crystal; system; theory; remark; result
diamond cubic silicon; nearest-neighbor Se_Si–Fᵢ pair, charge +1, C1 symmetry, local vibrational mode: the only one, mainly a stretch of Si-F; RPBE at r2SCAN's lattice; -; harmonic wavenumber for a supercell of 64 lattice sites with single-k-point sampling 775 cm-1
α-cristobalite SiO₂(101) surface with 4.9 single silanol groups per nm²; "band of the bend of OH bonded to Si (the highest in wavenumber of 3 such; one mode per cell) at the reacting site after the step Mo(CO)6 → Mo(CO)5* + CO, A_cell = 1.6 nm²"; rev-vdW-DF2; "such values missed their lab check in r2SCAN+rVV10; the product may have lower forms"; band position (harmonic approximation) 941 cm-1